Task: estimate the RPBE result for TaNbC (P3m1) (+4.5% biaxial strain in the (10-10) plane) (remark: doubtful: the k-mesh, or the interpolation on it, may be too coarse).
Answer: DOS near E_F (about ±0.2 eV) 0.325 states/eV per atom

Q: What does DFT (PBEsol) give for rock-salt TaC (Fm-3m)?
A: The DOS near E_F (about ±0.2 eV) is 0.305 states/eV per atom and the mean Fermi speed is 9.788 10⁵ m/s.